Calculated properties

Ni2CuSn (space group Amm2, orthorhombic) was studied in PET-OMat-S (machine-learned potential), where its lowest zone-center optical phonon frequency (negative if imaginary) equals 79.97 cm^-1.

Within PBE, PdCo2NiO4 (space group P2/m, monoclinic) is found to have a volume of 10.1 Å³/atom.

Within r2SCAN, PdNi3Si4 (space group Pm, monoclinic) is found to have a volume of 12.7 Å³/atom.

Within GW (G0W0@PBEsol), Sr2PdO3 (space group Immm) (+1.5% biaxial strain in the (100) plane) (remark: doubtful: the step to a band edge, which was taken from another method's bands, may not hold here) is found to have a theoretical E_gap of 1.49 eV.

potassium tetrachloroplatinate (space group P4/mmm, tetragonal) was studied in PBEsol (remark: without LO-TO splitting), where its highest optical phonon frequency at Γ equals 335 cm^-1. As measured, K2PtCl4 (P4/mmm) has a highest zone-centre phonon of 333 cm⁻¹ (vibrational spectroscopy).

Within PBEsol, a 2D form of chromium ditelluride (uniaxial strain ε_xx = +1.6%, x ∥ shortest lattice vector) is found to have a DOS within ~0.2 eV of E_F of 0.629 states/eV per atom, a spin polarization near the Fermi level of 70.48 %, a maximum local spin moment of 2.470 μ_B, an E_strain of 1.001 meV/atom and a σ_2D (uniaxial, tensile positive) of 0.676 N/m.

Within MACE-MPA-0 (machine-learned potential), In2PSb (space group R3m, rhombohedral) (remark: without LO-TO splitting) is found to have a highest optical phonon frequency at Γ of 277 cm^-1.

NiAg (space group R-3m, rhombohedral) (+1.5% axial strain along [0001] at fixed cross-section) was studied in SevenNet-l3i5 (machine-learned potential), where its lowest zone-center optical phonon frequency (negative if imaginary) equals 94.50 cm^-1.